Simulation summary

PBEsol on HSE06 geometries run on C (Fd-3m, cubic), complex formed by substitutional O and substitutional O (OC–OC), charge +1, spin 1/2, about Cs symmetry, nucleus: C with 4 C at 1.54 to 1.55 Å, 2.51 Å from the atom with the most spin, mean of 2 alike finished: carbon-13 contact hyperfine coupling = 14.0 MHz, axial component b of the carbon-13 hyperfine tensor (A∥ = a + 2b) = 1.25 MHz, spin-up minus spin-down electron count in the atom's Voronoi cell = 0.010 electrons
r²SCAN run on an extra V atom in amorphous Hf41Si11N48, relaxed from the largest voids, mean over sites (remark: a learned potential made the glass) finished: Bader charge of V at rest = 1.06 e, Bader atomic volume of V in the relaxed resting position = 11.6 Å³, local moment on the V atom at its resting site = 1.40 Bohr magnetons, shortest V–X distance (X = any atom), relaxed geometry = 1.98 Å